ωB97M-V/SMD//B3LYP-D4 gives the cleavage of the Y–O bond by H3PO4 in water for the YCl2(H2O)-OY(OH)2(H2O) cluster model of Y2O3 (3 further explicit waters, etchant at 1 mol/L, an alternative to the lowest path found, a path on which the metal first binds the new group) (remark: this method missed its lab check; the metal has fewer neighbors than in many solids, so may react far more easily than its film; the metal may hold too few waters; ωB97M-V's barriers on metals are below measured ones; forms with a further bridge, which can be much lower, were left out) an activation free energy at 25 °C (largest rise from the reactants or any earlier minimum) of 54.0 kJ mol⁻¹. HSE06-D3(BJ)//r2SCAN+rVV10 gives the reaction O-Zr(C5H5)(NMe2)2* + OH → O-Zr(C5H5)(NMe2)(NMeCH2)* + H2O (hydrogen abstraction by a radical; following O-H* + ZrCp(NMe2)3 → O-Zr(C5H5)(NMe2)2* + HNMe2; the grafted Zr is bonded to one O of the surface) on α-cristobalite SiO2(101) with 4.9 single silanols per nm² (1.63 nm² cell) a calculated band gap of the thin slab before the reaction step (surface states included) of 4.97 eV, an E_HOMO (slab, vs. vacuum, before reaction) of -5.95 eV, an energy of the slab's lowest unoccupied state relative to the vacuum level before reaction of -0.98 eV, a calculated HOMO–LUMO gap of the thin slab after reaction (including surface states, any gaseous by-product removed) of 2.13 eV, a vacuum-referenced highest occupied level of the reacted slab once any volatile product has desorbed of -4.02 eV and a post-reaction slab LUMO (vs. vacuum, any volatile product removed) of -1.89 eV. r2SCAN gives the point defect Os(Nb) in NbSi2 (niobium disilicide) [P6_222, hexagonal] (rich limits set by the pure elements or spontaneous vacancies, ignoring other compounds) (remark: not checked against measurements) a heat of solution of bulk osmium at the Nb-rich limit of 1.31 eV and a heat of solution of bulk osmium at the Si-rich limit of -0.30 eV. collision-limit rate theory on r2SCAN-D4//ωB97X-D3(BJ) predicts that the gas-phase protolysis YCl3 + CH3CH(CH3)OH → Y(CH3CH(CH3)O)Cl2 + HCl (remark: the same calculation in ωB97M-V missed its lab check on rates; no saddle was found, and the real rate may be far lower; the pair may be trapped as a complex) has an upper limit to log₁₀ k at 100 °C (high-pressure limit, k in cm³ molecule⁻¹ s⁻¹) of -14.0, an upper limit to log₁₀ k at 200 °C (high-pressure limit, k in cm³ molecule⁻¹ s⁻¹) of -13.2, an upper limit to log₁₀ k at 300 °C (high-pressure limit, k in cm³ molecule⁻¹ s⁻¹) of -12.6 and an upper limit to log₁₀ k at 400 °C (high-pressure limit, k in cm³ molecule⁻¹ s⁻¹) of -12.3. r2SCAN+rVV10 gives the band of the antisymmetric C-H stretch of CH3 bonded to three Ru (2 modes per cell) at the reacting site after the step OMe* → O* + CH3* (earlier: OMe is adsorbed alone) on bare Ru(0001) (1.0 nm² cell) (remark: the product may have lower forms) a mean internuclear distance r of the bonds taking part in the stretch of 1.116 angstrom and a Cartesian spring constant between the bonded atoms along the internuclear axis of 24.9 eV/Å². PBEsol ΔSCF on r2SCAN+rVV10 geometries gives a surface Ta atom (bonded to 5 N, and to O of the adsorbate; 0.4 Å below the adsorbate-free surface's top heavy atom) beside intact adsorbed OH on distorted, bare (100) slab of cubic TaN (coverage 0.65 per nm²) (remark: its lab check passed, but had no case like this; the thin slab distorts; the surface is metastable, as it has a lower form; the slab is probably too thin, so it may be 0.4 eV off) a Ta 4f7/2 CLS relative to the substrate component of 0.16 eV. r2SCAN ΔSCF predicts that a Ga atom (neighbours O at 1.84, 1.87 and 1.87 Å; H at 1.54 Å; nearest metal Ga at 3.13 Å; 1.54 Å from the defect) at an O vacancy holding two H (charge 0; as two H on metals; the missing O was bonded to 1 In and 2 Ga; nearest metals Ga at 2.0 Å, In at 2.0 Å, Ga at 2.4 Å, Ga at 3.0 Å and Ga at 3.2 Å) in a-InGaO (In:Ga = 1:5) (remark: not checked against measurements; a learned potential made the glass) has a core-electron binding energy shift ΔCEBE of Ga 2p from the Ga mean in the defect-free film of 0.12 eV. HSE06 on r2SCAN geometries predicts that an In atom (bonded to 6 O; 2.53 Å from the defect) at an O vacancy (charge +2; the missing O was bonded to 4 In; nearest metals In at 2.4 Å, In at 2.4 Å, In at 2.4 Å, In at 2.5 Å and In at 3.1 Å) in amorphous In2O3 (remark: such values missed their lab check, which had only other elements; a learned potential made the glass) has a ¹¹⁵In NMR quadrupolar coupling parameter C_Q of 196 MHz. HISS gives interstitial O atom in the vicinity of the a-HfO2/a-InGa3Zn2O8 interface (6.3 Å into the amorphous InGa3Zn2O8 from interface 1, bonded to 1 Ga + 1 O at charge +1, bonded to 1 Ga + 1 In + 2 Zn at charge -2) (remark: one site in one model; the same calculation in HSE06 missed its lab check) a thermodynamic charge-state transition energy (+1/0) measured from the valence band top of amorphous InGa3Zn2O8 of 1.70 eV. r2SCAN predicts that CaO [Fm-3m] (in tension along [111], other stresses relaxed) has a lateral strain in the [1-10] direction at 1% elongation of -0.2 %, a lateral strain in the [1-10] direction at 2.5% elongation of -0.5 %, a lateral strain in the [1-10] direction at 5% elongation of -0.9 %, a lateral strain in the [1-10] direction at 7.5% elongation of -1.3 %, a lateral strain in the [1-10] direction at 10% elongation of -1.5 % and a lateral strain in the [1-10] direction at 12.5% elongation of -1.7 %. PBEsol gives the band of the Si-H stretch of SiH bonded to three Si (4 modes per cell) at the reacting site before the step Si-H* + Mo(NtBu)2(NMe2)2 → Si-Mo(NtBu)2(NMe2)* + HNMe2 on H–Si(100)(2×1) with one Si–H bond per dimer atom (1.2 nm² cell) an intensity-weighted average harmonic wavenumber of 2097 cm^-1. rev-vdW-DF2 gives Mg_3 cluster on the clean GaAs(110) surface (lowest form found, unreacted with the surface) (remark: the same calculation in r2SCAN+rVV10 missed its lab check; may include a change of the surface itself; the flat form isn't level) an average adatom–adatom binding energy per atom of the cluster, isolated-adatom reference (positive = attractive) of 0.00 eV, an energy cost of splitting off one atom as an isolated adatom of 0.33 eV, an energy per metal atom referenced to the bulk phase of the metal of 0.08 eV and an energy released per atom on forming the adsorbed cluster from free gas-phase atoms (positive if exothermic) of 1.29 eV. ωB97M-V//ωB97X-D3(BJ) gives gaseous NbHEt4 (name: tetraethylhydridoniobium) a ΔE for cation relaxation from the neutral equilibrium structure to a rearranged structure of -2.84 eV and an anion relaxation energy (E_relaxed − E_neutral geometry) of -0.71 eV. CCSD(T) with measured sublimation enthalpies gives the reaction Pt(CH3)2(CO)2(g) + 3/2 N2H4(g) → Pt(s) + 2 CO(g) + 2 H2(g) + 3/2 N2(g) + 2 CH4(g) a Δ_rH(298 K) of -2.92 eV. optB88-vdW//rev-vdW-DF2 predicts that the reaction Hf(NH2)Br2* → Hf(HBr)(NH)Br* on Hf/N-terminated HfN(100) (remark: this method puts whole depositions too far uphill) has a ΔE of reaction with adsorbates at infinite separation of 2.23 eV. HISS gives N_O-H complex near the a-Al2O3/a-InGaZn4O7 interface (2.2 Å into the amorphous InGaZn4O7 from interface 1) (remark: one site in one model; includes a wider rearrangement of the stack; the passivant doesn't stay bonded at the defect; not checked against measurements) an energy released on binding a free H atom, with the defect in charge state +3 both before and after of 3.63 eV. r2SCAN+rVV10 predicts that an oxygen vacancy point defect sitting on the 180° wall between polar domains, wall plane (11-20), in ZnO with the wurtzite (B4) structure (the armchair inversion boundary, charge 0, one defect per 116 Å² of wall, wall moving held flat) (remark: not checked against measurements) has a ΔE‡ of the domain-wall step through the defect, easier direction of 0.939 eV, a domain-wall step barrier through the defect, harder direction of 0.939 eV, an overall barrier to wall passage through the defect, lower-barrier direction of 1.072 eV, an overall DW propagation barrier across the defect site (harder direction) of 1.072 eV and an intrinsic domain-wall motion barrier (no defect) for the same wall area of 0.975 eV. HSE06 gives P on N's site next to interstitial Ga in wurtzite GaN [P63mc] (net spin 1 μB at charge +2 and 0 μB at charge +1) (remark: one charge is never the lowest (negative U); such values missed their lab check) a free-to-bound emission linewidth at 0 K (electron capture in charge state +2) of 0.35 eV and a full width at half maximum of the emission band at 0 K for hole capture at charge +1 of 0.39 eV. HSE06 on r2SCAN geometries predicts that an O atom (bonded to 3 In and 1 Zn; to 4 In without the defect; 2.92 Å from the defect) at an O vacancy (charge +2; the missing O was bonded to 4 In; nearest metals In at 2.0 Å, In at 2.5 Å, In at 2.9 Å, In at 3.0 Å and Zn at 3.2 Å) in amorphous In-Zn oxide (In:Zn = 5:1) (remark: such values missed their lab check; a learned potential made the glass; includes a lasting rearrangement of the glass) has a ¹⁷O NMR quadrupolar coupling parameter C_Q of -3.51 MHz. rev-vdW-DF2 predicts that the reaction Al(N(CH3)2)2Cl* → Al(N(CH3)2)Cl* + N(CH3)2* on Al/Cu-terminated η2-CuAl(001) (axes b < c < a) (remark: this method puts whole depositions too far uphill) has a ΔE of reaction with adsorbates at infinite separation of 0.39 eV. PBEsol on r2SCAN+rVV10 geometries gives a shorted capacitor of wurtzite Zn0.67Mg0.33O (0001) between Re(0001) electrodes (8 cation planes thick, ordered alloy with zigzag chains of the rarer cation, hcp Re strained to fit the film, single domain) (remark: the same calculation in HSE06 missed its lab check; an interface reacted; a band edge is near the Fermi level in r2SCAN+rVV10, so carriers may spill into the film) an electron SBH at the interface on the tail side of the polarization vector of -0.61 eV, an electron barrier height for polarization directed toward the interface of 0.20 eV, an E_F − E_V at the interface that the polarisation points away from of 2.22 eV and a depth of the valence-band maximum below the electrode Fermi level (P toward the interface) of 1.42 eV. PBEsol ΔSCF on r2SCAN+rVV10 geometries predicts that a surface Cu atom (bonded to 9 Cu, and to S of the adsorbate; 0.1 Å above the adsorbate-free surface's top heavy atom; one of 2 alike) beside intact adsorbed Et2S on Cu(111) (clean surface) (coverage 1.14 per nm²) (remark: its lab check passed, but had no case like this) has a Cu 2p3/2 BE (vs. E_F, one-point calibration to experiment) of 932.82 eV and a Cu 2p3/2 CLS relative to the substrate component of 0.01 eV. PBEsol on HSE06 geometries predicts that the point defect Co(Mg) in MgO (magnesia) (charge +2, spin 1/2, about D3d symmetry, nucleus: Co with 6 O at 1.92 Å, part of the defect and with the most spin) (remark: transition-metal guests' couplings missed their lab check; a mean over unlike nuclei or directions; another electronic state than HSE06's; the orbital term is left out, and may be large) has a ⁵⁹Co Fermi contact coupling constant of -108 MHz and a b(⁵⁹Co) (defined by A_∥ = a + 2b) of -50.6 MHz. harmonic transition-state theory on optB88-vdW//rev-vdW-DF2 gives the reaction SiH3Cl* → SiH2Cl* + H* on Si-terminated CoSi2(111) precovered with 0.7 iPr-dad per nm² (1.49 nm² cell, iPr-dad: 1,4-diisopropyl-1,4-diazabutadiene) (remark: the same calculation in rev-vdW-DF2 missed its lab check on clean surfaces' barriers; the saddle is mainly another motion than the bond's breaking; DFT didn't follow the whole path) a log10 of the forward rate coefficient in s⁻¹ at 200 °C of 7.8, a log10 of the forward rate coefficient in s⁻¹ at 300 °C of 8.5, a log10 of the forward rate coefficient in s⁻¹ at 400 °C of 9.0, a log10 of the reverse reaction rate per site in s⁻¹ at unit coverages and 300 °C of 1.6 and a log10 of the reactive uptake coefficient at 300 °C, excluding site blocking by the layer of -2.5. HSE06 on r2SCAN geometries gives an O atom (bonded to 1 Ga and 2 Zn; 2.08 Å from the defect) at interstitial H (charge +1; as a hydroxyl; nearest metals Ga at 2.4 Å, Zn at 2.6 Å, Ga at 2.6 Å, Zn at 3.1 Å and Ga at 3.1 Å) in a-GaZnO (Ga:Zn = 5:1) (remark: such values missed their lab check; a learned potential made the glass; includes a lasting rearrangement of the glass) a ¹⁷O NMR quadrupolar coupling parameter C_Q of 5.19 MHz. rev-vdW-DF2//r2SCAN+rVV10 predicts that the reaction F(g) → F(surface) on initially bare W(100), after adsorbing 30.0 F per nm² (0.80 nm² cell) (remark: r2SCAN+rVV10 missed its lab check; a rebuilt layer, which a real surface needn't reach; r2SCAN+rVV10's magnetism here may be an artefact) has a cumulative average reaction energy up to this coverage, starting from zero of -4.77 eV. PBEsol on r2SCAN geometries gives interstitial Ni in amorphous La2Hf2O7 (charge +1, Fermi level at mid-gap, mean over cells' lowest sites) (remark: not checked against measurements; a learned potential made the glass) an E_sol vs. bulk Ni of 1.40 eV and a solution energy with a gas-phase Ni atom as reference of -4.06 eV. HSE06 predicts that the Mg(Ga)-Ge(Ga) complex in beta-gallia (charge +1, spin 1/2, on the Ga site with 4 O at a mean 1.84 Å and the Ga site with 6 O at a mean 2.00 Å, about C1 symmetry, nucleus: Ge with 4 O at 1.73 to 1.77 Å, part of the defect, 3.71 Å from the atom with the most spin) has a germanium-73 quadrupole coupling constant (QCC) of 26.5 MHz, a η_Q of 0.50 and a spin density integrated over the atom's Voronoi cell of 0.000 electrons. RPBE on rescaled r2SCAN geometries gives C bound to the N vacancy in MoN (molybdenum mononitride) [Pnma, orthorhombic] (C next to 6 Mo) (remark: not checked against measurements) an interstitial C–vacancy binding energy without zero-point correction (positive = attractive) of 4.05 eV and an energy released when the vacancy captures an interstitial C atom (positive if exothermic, with r²SCAN zero-point correction) of 4.05 eV. PBEsol at r2SCAN's lattice predicts that the Sn(C)-N(C) complex in cubic diamond (carbon) (charge -1, Cs symmetry) has an interatomic distance d_N–C from the defect N, averaged over 2 adjacent C atoms of 1.349 angstrom. r2SCAN+rVV10//rev-vdW-DF2 gives the reaction CHCHCCHCHCHCC* → CHCCHCHCHCC* + CH* on Rh(100) (remark: the same calculation in rev-vdW-DF2 missed its lab check) an activation energy from the adsorbed reactant of 1.20 eV. transition-state theory on r2SCAN+rVV10 predicts that the reaction In(CH3)3(g) → In(CH3)2* + CH3* (dissociative adsorption) at two bonded surface atoms (bare Ge and bare Ge) on otherwise H-terminated Ge(110) (1.36 nm² cell) (remark: this method missed its lab check on barriers) has a lg(k/s⁻¹), adsorbed state → TS, at 300 °C of 11.3, a lg(k/s⁻¹), adsorbed state → TS, at 400 °C of 11.4 and a lg(k/s⁻¹), adsorbed state → TS, at 500 °C of 11.5.